formula & space group & system & method & remark & result \\
\hline
CuMg$_2$AlSe$_4$ & I-42m, #121 & - & r²SCAN & - & formation energy relative to the convex hull 18 meV per atom; energy of cohesion 3.72 eV/atom; density 3.95 g/cm3 \\
Ca(SCN)$_2$ (calcium thiocyanate) & C2/c, #15 & N$_{i}$ center, in equilibrium with the phases into which the crystal would decompose & r²SCAN with HSE06 band edges & - & E$_{form}$ (E$_F$ at midgap) 3.50 eV \\
Ti$_3$Se$_4$ & C2/m, #12 & Fe in dilute solid solution & r²SCAN & it replaces Ti & solution enthalpy at the solid solubility limit 0.54 eV; solute misfit volume -2.0 Å³ per solute atom; μ$_{solute}$ 3.2 μ_B \\
Li$_8$Nb$_2$O$_9$ & P-1, #2 & N$_{O}$ center, site 2i at 0.1 0.38 0.66 & r²SCAN with HSE06 band edges & further charges may be stable & (3+/2+) charge transition level above the VBM 1.15 eV; (3+/2+) charge transition level below the CBM 3.79 eV; (2+/0) charge transition level above the VBM 1.86 eV; (2+/0) charge transition level below the CBM 3.08 eV; (0/1−) charge transition level above the VBM 2.00 eV; (0/1−) charge transition level below the CBM 2.94 eV \\
ordered Hf$_{0.75}$Zr$_{0.25}$O$_2$ & P1, #1 & V$_{O}$ center, site 1a at 0.34 0.64 0.6, in the growth that favours it most & r²SCAN with HSE06 band edges & further charges may be stable & E$_{form}$ (E$_F$ at midgap) -0.47 eV \\
SrCa$_5$O$_6$ & C2/m, #12 & Ca$_{i}$ center & r²SCAN with HSE06 band edges & further charges may be stable & (2+/1+) charge transition level above the VBM 5.06 eV; (2+/1+) charge transition level below the CBM 0.13 eV; (1+/0) charge transition level above the VBM 5.16 eV; (1+/0) charge transition level below the CBM 0.03 eV \\
Ba$_3$HfF$_{10}$ & Cmcm, #63 & Ba$_{i}$ center & r²SCAN with HSE06 band edges & further charges may be stable & no. of unpaired electrons for defect charge +2 0.00; no. of unpaired electrons for defect charge +1 1; no. of unpaired electrons for defect charge 0 0.00 \\
(001)-oriented Bi$_4$MgO$_8$ surface & P-1, #2 & top layer half a layer of Bi, then Bi and O & r²SCAN & - & calculated E$_g$(surface) 1.09 eV \\
(100)-oriented Ti$_5$N$_2$ surface & C2/c, #15 & top layer half a layer of Ti, then Ti and N & r²SCAN & - & isotropic surface stress f (tensile positive) 1.4 N/m \\
cuprite (cuprous oxide) & - & nearest-neighbor H$_{i}$–Na$_{Cu}$ pair & r²SCAN & - & complex binding energy (energy cost of separating the pair) for (Na$_{Cu}$–H$_{i}$)$^{1+}$ formed from Na$_{Cu}^{0}$ + H$_{i}^{1+}$ 0.09 eV; complex binding energy (energy cost of separating the pair) for (Na$_{Cu}$–H$_{i}$)$^{0}$ formed from Na$_{Cu}^{0}$ + H$_{i}^{0}$ 0.15 eV \\
(100)-oriented Sm$_3$Ir surface & Pnma, #62 & top layer 2 Sm, then Ir & r²SCAN & - & E$_{vac}$ − E$_F$ 2.69 eV \\
RuGa3 & P42/mnm & (111) surface, ending in Ga over 2 Ga, from the bulk band edges & r²SCAN & - & ionisation energy 4.69 eV \\